Pbcn ZrO2 (101) slab in vacuum (7 cation layers), indexing cell: 5.0 × 5.6 × 5.2 Å, adsorbates: none; one-shot HSE06 on r2SCAN+rVV10 orbitals and geometries (remark: this method missed its lab check; the Pbcn crystal isn't quite a minimum; the k-mesh can miss a band edge); bulk-referenced ionization potential on the side with the higher vacuum level 7.53 eV; bulk-referenced ionization potential on the side with the lower vacuum level 6.93 eV